DFT results

## Sn6SiO8 [P63mc]
r2SCAN results
E$_f$: -1.68 eV/atom

## K$_3$Lu(PO$_4$)$_2$ [P$\bar{3}$]
r2SCAN0 results
E$_f$: -2.85 eV/atom

## zinc-blende CdTe [F-43m]
HSE06+D3 results
E$_f$: -0.47 eV/atom
expt.: formation enthalpy -102.5 kJ/mol, or -0.5312 eV/atom (ZnS type, 298 K)

## Nb$_3$P$_2$ [P4/m]
r2SCAN+rVV10 results
E$_f$: -0.98 eV/atom

## BaYCuSe$_3$ [Cmcm]
r2SCAN results
E$_f$: -1.85 eV/atom

## Ti3SiN [Cmcm]
r2SCAN results
E$_f$: -1.29 eV/atom

## ErNi2Ge2 [I4/mmm]
r2SCAN results
E$_f$: -0.71 eV/atom

## WMoO$_4$ [P2$_1$/c]
r2SCAN+U results
E$_f$: -2.07 eV/atom